Computed values

GGA-PBEsol gives ScBiSbInO6 (R3) a harmonic mean of the directional hole effective masses of 3.200 m0, a GH of 32.70 GPa, an aggregate Young's modulus Y (VRH) of 83.37 GPa, an elastic tensor component C11 of 153.3 GPa, an elastic tensor component C12 of 78.90 GPa and an elastic tensor component C13 of 17.93 GPa.

GGA-PBEsol gives BaSr3Ca2O6 (C2/m) (remark: doubtful) a harmonic mean of the directional hole effective masses of 0.817 m0.

PBEsol+D3(BJ) predicts that MgCd3Zn3Te7 (R3m) has a harmonic mean of the directional hole effective masses of 0.210 m0.

GGA-PBEsol gives Zn4Se2STe (Pm) a harmonic mean of the directional hole effective masses of 0.247 m0, a GH of 27.70 GPa, an aggregate Young's modulus Y (VRH) of 72.38 GPa, a maximum zone-centre vibrational frequency of the computational cell of 291.7 cm-1, a ν (Hill average) of 0.307 and a polycrystalline P-wave velocity of 4.347 km s⁻¹.

r2SCAN meta-GGA gives In2SeBr6 (I4/m) (remark: doubtful) a harmonic mean of the directional hole effective masses of 1.211 m0.

GLLB-SC gives CdHgZn4S4Se2 (Cm) (remark: doubtful) a harmonic mean of the directional hole effective masses of 0.362 m0.

GGA-PBEsol gives SnGe3S8 (P1) (remark: doubtful: two programs disagree under PBEsol) a harmonic mean of the directional hole effective masses of 1.329 m0.

mTASK predicts that LiHgCl3 (C2/m) (remark: doubtful) has a harmonic mean of the directional hole effective masses of 1.627 m0.

GGA-PBEsol predicts that KGaSiS4 (I-4) has a harmonic mean of the directional hole effective masses of 1.692 m0, a GH of 14.04 GPa, an aggregate Young's modulus Y (VRH) of 35.52 GPa, an elastic tensor component C11 of 54.81 GPa and an elastic tensor component C12 of 14.28 GPa.

mBJ gives Hf3ZrO8 (P2/m) a harmonic mean of the directional hole effective masses of 2.215 m0.

DFT-LDA gives KLi2Sb (R3m) a harmonic mean of the directional hole effective masses of 0.398 m0.

r2SCAN meta-GGA predicts that Ba2SrAs2 (P-3m1) has a harmonic mean of the directional hole effective masses of 0.422 m0.